Calculated properties

Formula	Space group	System	Method	Remark	Result
copper	No. 225	manganese as a solute on the (111) face, unreconstructed stepped (332) slab, type-B close-packed step edge with a triangular microfacet, terraces 11.7 Å across, 7.6 Å of step per Mn atom	r2SCAN+rVV10 on rescaled PBEsol geometries	not checked against measurements; a single point with large forces left, so relaxing it would change the energy; the binding is too near zero to tell its sign	terrace-to-step segregation energy (lowest-energy site on each, positive for enrichment at steps) 0.04 eV; shift in step-edge energy per unit length for terrace-to-step transfer of manganese -5 meV/Å; base-10 logarithm of the occupation of the most favourable step site relative to the most favourable terrace site (dilute Boltzmann approximation, 25 °C) 0.7; base-10 logarithm of the occupation of the most favourable step site relative to the most favourable terrace site (dilute Boltzmann approximation, 200 °C) 0.4; base-10 logarithm of the occupation of the most favourable step site relative to the most favourable terrace site (dilute Boltzmann approximation, 400 °C) 0.3
I-covered Pt(111) at a coverage of 7.5 I atoms/nm², starting from the clean surface	-	0.80 nm² supercell	rev-vdW-DF2//r2SCAN+rVV10	a rebuilt layer, which a real surface needn't reach; r2SCAN+rVV10 missed its lab check on level shifts; r2SCAN+rVV10's magnetism here may be an artefact	vacuum level relative to the Fermi level 5.10 eV; change in work function from the unmodified surface -0.83 eV
gas-phase dissociative ionization e⁻ + ZrMeCl2 → ZrCl2⁺ + CH3 + 2 e⁻	-	-	r2SCAN-D4//ωB97X-D3(BJ)	not checked against measurements	reaction threshold energy from thermochemistry at 0 K 10.18 eV
amorphous In-Ga-Zn-O (In:Ga:Zn = 2:1:2)	-	O atom (neighbours Zn at 1.97 Å (which has 4 O), Zn at 2.04 Å (5 O), In at 2.11 Å (5 O), In at 2.18 Å (6 O)), sample 4, generated by quenching, no defect introduced, smeared by 1 eV, energy axis anchored to the peak position measured for ZnO	r2SCAN with half a core hole	not checked against measurements; a learned potential made the glass	O K-edge absorption cross section at the 1st of 2 peaks 1.26 Mb; maximum cross-section σ_max of O K-edge absorption peak 2 of 2 1.01 Mb
alpha-quartz SiO2	P3221	Ga on Si's site next to Ge on Si's site, charge -1, atom: O with 1 Ge at 1.70 Å and 1 Ga at 1.83 Å, 1.7 Å from the defect	HSE06 ΔSCF on r2SCAN geometries	such values missed their lab check	binding-energy shift of the O 1s photoemission peak from its position in the defect-free material -2.29 eV
zinc oxide	-	vanadium atom occupying a zinc lattice site, charge state +3, free-carrier scattering neglected, defect concentration 1 × 10²⁰ cm⁻³, directionally averaged	PBEsol (partly with r2SCAN force constants) + T-matrix and Boltzmann transport	the same calculation in r2SCAN missed its lab check on dopants that give free carriers; the defect's scattering is probably a little low	lattice thermal conductivity κL at 300 K including only the force-constant perturbation of the defect 25.4 W/m·K
wurtzite-structure AlN with 6.25% cation-site occupancy by silicon and 2.08% charge-compensating metal-site vacancies	-	(0001) thin film under 0% biaxial strain, one quasirandom Al₄₄Si₃N₄₈ supercell	DFT-r2SCAN	the same calculation in r2SCAN+rVV10 missed its lab check	ε∞ perpendicular to c 4.19; ε∞,∥ 4.37
reaction Ru(C6H6)(chd)* → Ru(cyclo[CH2CHCHCHCHCH])(C6H6)* + H* on Ru(0001) precovered with 1.3 chd per nm²	-	1.59 nm² cell, chd: 1,3-cyclohexadiene	harmonic transition-state theory on rev-vdW-DF2	this method missed its lab check on clean surfaces' barriers; the search may have missed a lower arrangement of the layer; may be too fast, as any rise to the separated fragments isn't counted	log10 of the forward rate coefficient in s⁻¹ at 200 °C 3.7; log10 of the forward rate coefficient in s⁻¹ at 300 °C 5.3; log10 of the forward rate coefficient in s⁻¹ at 400 °C 6.5
dissociation of adsorbed SiIOC(CH₃)(CHC(CH₃)(O)) into adsorbed SiOC(CH₃)(CHC(CH₃)(O)) and an adsorbed I atom on the Si-terminated (111) surface of NiSi₂	-	-	rev-vdW-DF2	this method missed its lab check; close to its periodic image, so may depend on the cell's size	reaction barrier measured from the adsorbed reactant 0.26 eV
gaseous [Mo(OEt)4]2	-	-	r2SCAN-D4//PBE0-D3(BJ)	a ground state's spin is unsure	energy of the broken-symmetry singlet relative to the quintet -53.2 kJ/mol
gas-phase reaction ZrCl3(NEt2) → ZrHCl3 + EtN=CHMe	-	-	transition-state theory on ωB97M-V//PBE0-D3(BJ)	not checked against measurements; the saddle lies below the separated products	log10[k∞(200 °C)/s⁻¹] -5.7; log10[k∞(300 °C)/s⁻¹] -2.4; log10[k∞(400 °C)/s⁻¹] 0.0
a-HfO₂ (6.7 OH/nm²)	-	HfI4 adsorbed on a full inhibitor layer of bis(dimethylamino)dimethylsilane (bound by SiMe2(NMe2)2 + H* → SiC4H12N* + C2H7N; 1.7 per nm²), surface cell area 1.19 nm²	ωB97M-V//r2SCAN+rVV10	not checked against measurements; one patch of a glass that a learned potential made	adsorption energy of the intact molecule, negative when bound -0.74 eV
amorphous In-Ga-Zn-O (In:Ga:Zn = 1:3:6)	-	O atom (neighbours Ga at 1.83 Å (which has 4 O), Zn at 2.05 Å (4 O), Zn at 2.20 Å (4 O), In at 2.24 Å (5 O); 3.28 Å from the defect) at an O vacancy (charge +2; the missing O was bonded to 1 Ga and 3 Zn; nearest metals Zn at 2.1 Å, Zn at 2.4 Å, Ga at 2.5 Å, Ga at 2.9 Å and Zn at 3.2 Å), convolved with a 1 eV broadening function, energies calibrated on the observed peak of ZnO	r2SCAN with half a core hole	not checked against measurements; a learned potential made the glass; the structure isn't a minimum in HSE06; includes a lasting rearrangement of the glass	O K-edge absorption cross section at the 1st of 2 peaks 0.87 Mb; maximum cross-section σ_max of O K-edge absorption peak 2 of 2 1.05 Mb
the aqueous oxidation of the Si-Si bond of Si(GeH3)2(OH)-SiH3 (a cluster model of SiGe) by peracetic acid	-	3 further explicit waters, etchant at 1 mol/L, multistep oxidation	PBE0-D3(BJ)/SMD//B3LYP-D4	this method missed its lab check; the change with temperature is unreliable	log10 of the per-bond transition state theory rate in s⁻¹ at 80 °C in 1 M etchant -0.5
SiGe (F-43m) with Al on 3.12% of the Si sites (7.3×10²⁰ cm⁻³)	-	ordered alloy, periodic array of neutral dopants, at the undoped r2SCAN lattice, site symmetry -43m	DFT-r2SCAN	not checked against measurements	average bond length around Al 2.438 Å; Al offset from the regular lattice position 0.00 Å; average nearest-neighbor distance of the replaced atom in the undoped crystal 2.402 Å
bare TiN(100)	-	reaction aniline → NHPh* + H* (by N-H scission, with the H going to the surface's N), 1.16 nm² cell, gas at 10 Pa	transition-state theory on r2SCAN+rVV10	this method missed its lab check on sticking probabilities; with estimated vibrations	log10 of the pre-exponential factor for the reaction from the adsorbed state in s⁻¹ at 250 °C 12.7; log10 of the rate constant from the adsorbed state in s⁻¹ at 250 °C 6.0
MoO₂Cl₂ adsorbed on H-terminated Si(100)-(2×1) with one H per dimer atom	-	coverage 0.85 per nm², reacted: split into MoOHCl2 (with H from the surface, on Si) and O (on Si), 1 Mo-O bond opened	RPBE-D3//r2SCAN+rVV10	not checked against measurements; other products may be lower	reactive adsorption energy from the gas (negative if exothermic) -1.05 eV
monoclinic gallium oxide	-	interstitial oxygen, charge +1, spin 1/2, about C1 symmetry, nucleus: Ga with 6 O at 1.92 to 2.06 Å, 2.94 Å from the atom with the most spin	DFT-HSE06	-	e²qQ/h for ⁶⁹Ga -11.6 MHz; asymmetry of the EFG tensor 0.78; spin density integrated over the atom's Voronoi cell -0.002 electrons; integrated s spin density inside the atomic PAW sphere -0.001 electrons; site-projected net spin of p character (PAW sphere) -0.002 electrons
N DB with three Ga back bonds near the Si₃N₄/GaN interfaces on the polar faces	-	0.8 Å into the GaN from interface 2, the N face, (000-1), of GaN against Si3N4, total charge 0, reaction: N-H + H′2 → N-H′ + HH′	DFT-r2SCAN	one path at one site in one model; an end point may not be fully relaxed; more than one step, with one saddle converged; the path dips below its start; only H's modes are counted; not checked against measurements	ΔE_ZPE‡ (forward, H) -0.152 eV; change in forward barrier height due to zero-point energy, deuterated -0.107 eV; change in reverse barrier height due to zero-point energy, H case -0.152 eV; ΔZPE‡_rev (D) -0.108 eV; reaction-energy shift from zero-point motion for ¹H 0.000 eV; reaction ZPE change, products minus reactants, with D 0.000 eV
the aqueous cleavage of the Hf-O bond of Hf(OH)3-OSi(OH)3 (a cluster model of a silicate of Hf) by HF2⁻	-	3 further explicit waters, etchant at 1 mol/L, a path on which the metal first binds the new group	ωB97M-V/C-PCM//B3LYP-D4	this method missed its lab check; rough, as its top isn't a saddle; the metal has fewer neighbors than in many solids, so may react far more easily than its film; the metal may hold too few waters; ωB97M-V's barriers on metals are below measured ones; forms with a further bridge, which can be much lower, were left out	Gibbs free energy of activation ΔG‡ at 25 °C for the greatest climb from the reactants or any previously reached minimum 80.9 kJ mol⁻¹; log10 of the per-bond transition state theory rate in s⁻¹ at 25 °C in 1 M etchant -1.4
bixbyite indium oxide	-	hafnium atom occupying an indium lattice site next to an indium monovacancy, charge -2, on the In site with 6 O at 2.18 Å and the In site with 6 O at 2.13 to 2.23 Å, atom: O with 3 In at 2.04 to 2.13 Å, 2.5 Å from the defect	PBEsol ΔSCF on r2SCAN geometries	such values missed their lab check	binding-energy shift of the O 1s photoemission peak from its position in the defect-free material -1.43 eV
wurtzite Al₀.₆₇Sc₀.₃₃N with Mg on 12.5% of the cation sites and compensating vacancies on 4.17% of the N sites	-	zero stress, one Al₂₆Sc₁₆Mg₆N₄₆ special quasirandom structure (SQS)	DFT-HSE06	the same calculation in r2SCAN+rVV10 missed its lab check	ε∞ perpendicular to c 4.76; ε∞,∥ 5.07
tungsten disilicide	No. 139	freestanding NW (wire axis ∥ [100], D = 0.8 nm), W₄Si₈ per period, 12 atoms in total	PBEsol + non-self-consistent spin-orbit coupling on rescaled r2SCAN geometries	-	electronic density of states at the Fermi energy, N(EF) 0.676 states/(eV atom)
bare Mo(110)	-	tetrakis(dimethylamido)hafnium adsorbed on a full inhibitor layer of trimethoxy(propyl)silane (bound by Si(nPr)(OMe)3 → SiC5H13O2* + CH2O* + ½ H2; 2.0 per nm²), 1.54 nm² cell	r2SCAN+rVV10	not checked against measurements	adsorption energy of the intact molecule, negative when bound -0.79 eV
Ge (Fd-3m) with C on 0.781% of the Ge sites (3.4×10²⁰ cm⁻³)	-	periodic array of neutral dopants, at the undoped r2SCAN lattice, no spin-orbit coupling, conduction band edge taken at L	LAK on r2SCAN geometries	not checked against measurements	host-band free-carrier count per dopant 0.00
gas-phase reaction Hf(NiPr2)(OMe)3 → Hf(NHiPr)(OMe)3 + propene	-	-	transition-state theory on CCSD(T)//PBE0-D3(BJ)	not checked against measurements	log10[k∞(200 °C)/s⁻¹] -18.1; log10[k∞(300 °C)/s⁻¹] -12.6; log10[k∞(400 °C)/s⁻¹] -8.8
Si–Ge bond cleavage in Si(GeH₃)₃-GeH₃ (a cluster model of SiGe) by HF₂⁻ in aqueous solution	-	3 additional explicit water molecules, 1 M etchant, associative mechanism	PBE0-D3(BJ)/SMD//B3LYP-D4	this method missed its lab check; in ωB97M-V/SMD it lies below a neighboring minimum, so is no barrier from that side	Gibbs free energy of TS3 (H transfer) relative to the separated reactants at 25 °C 103.1 kJ mol⁻¹
CH₃CHC(O)CHCHCHCH(a) → CH₃CHC(O)CHCHCHC(a) + H(a) on the Ir(111) facet	-	-	optB88-vdW//rev-vdW-DF2	the same calculation in rev-vdW-DF2 missed its lab check	reaction barrier measured from the adsorbed reactant 0.61 eV
electron-impact dissociative attachment of OsO₃F gas forming OsO₂F and O⁻	-	-	PBE0-D3(BJ)//ωB97X-D3(BJ)	not checked against measurements	reaction threshold energy from thermochemistry at 0 K 2.46 eV
oxygen-vacancy–nitrogen complex near the interface of an amorphous Al₂O₃ film on amorphous InGaZnO₄	-	6.4 Å into the a-InGaZnO₄ from interface 1	DFT-HSE06	one site in one model; the defect moves or rebonds away from this site; a lower structure may be missing; includes a wider rearrangement of the stack; not checked against measurements	nitrogen binding energy (positive when bound, relative to the free atom) for a charge-conserving reaction at q = +2 2.70 eV; energy required to remove the N atom to a free atom, with the Fermi level at midgap of amorphous InGaZnO₄ 3.44 eV
cubic BAs	F-43m	O on As's site, charge +1, O relaxed off the site, no free-carrier scattering, 1e20 defects/cm³	PBEsol (partly with r2SCAN force constants) + T-matrix and Boltzmann transport	the same calculation in r2SCAN missed its lab check on dopants that give free carriers; from a small supercell, whose images affect the defect strongly	phonon thermal conductivity kph at 300 K for a Casimir length of 20 nm 14.8 W/m·K; phonon thermal conductivity kph at 300 K for a Casimir length of 100 nm 30.2 W/m·K; phonon thermal conductivity kph at 300 K for a Casimir length of 1000 nm 48.7 W/m·K
Ga₃Ni₅	No. 65	(110) surface on top, [001] current flow, single-crystal, purely diffuse surfaces, a the shorter of the a and b axes	r2SCAN + a Boltzmann size-effect model	not checked against measurements; its bulk resistivity comes from a calculation that missed its lab check	resistivity of a 5 nm wide square wire at 295 K 34.5 μΩ·cm; resistivity of a 10 nm wide square wire at 295 K 24.0 μΩ·cm; resistivity of a 20 nm wide square wire at 295 K 18.4 μΩ·cm